DFT results

At the GGA-PBEsol level, In1 N2 Sc1 [R-3m] shows a static dielectric constant κ of 42.7.